{"compound": "In₉Mg₂Sr₃", "space_group": "C2/m, #12", "system": "neutral vacant magnesium site, supercell of 28 atoms", "method": "PBEsol", "mean density of states in a window of roughly ±0.4 eV centred on EF [states/eV per atom]": 0.392}